Calculations on Fe7Co4Ni3 intermetallic (space group P4mm) with MACE-MPA-0 (machine-learned potential) yield a c44 of 129.8 GPa.
Calculations on ordered Sn0.25Si0.25Ge0.5 (space group P-4m2) with PBEsol yield a lattice parameter a of 4.105 Å, a lattice constant c of 5.846 Å, a ρ of 4.924 g cm⁻³ and an average distance from each atom to its closest neighbor of 2.481 Å.